When Co$_4$Fe$_5$ in I4/mmm, No. 139 is calculated with the RPA on formation and cohesion (on r2SCAN's orbitals) (remark: from ferromagnetic hcp Co), the formation energy in the random phase approximation is -0.14 eV per atom.

We ran the RPA on formation and cohesion (on r2SCAN's orbitals) on CsPt in P63/mmc and found that its formation energy in the random phase approximation is 0.00 eV per atom.